Computed values

compound & case & theory & remark & spin polarization near the Fermi level [%] \\
\hline
CoFe & (100)-cut slab, about 8 Å thick & PBE & doubtful & -63.56 \\